Simulation summary

With r²SCAN, we obtain for Sn₄LiNaAs₄ (space group No. 10) (biaxial ε_∥ = +1.6%, (001) plane) a density of electronic states g(E) within roughly 0.2 eV on either side of the Fermi level of 0.307 states/eV per atom, a strain energy of 4.329 meV atom⁻¹ and a direction-averaged in-plane stress σ_ip (positive for tension) of 1.606 GPa.

With r²SCAN+rVV10, we obtain for ordered TiSi₀.₅Ge₀.₅ (space group No. 12) (-3.6% (010) biaxial strain, out-of-plane dimension fixed) a density of electronic states g(E) within roughly 0.2 eV on either side of the Fermi level of 0.435 states/eV per atom.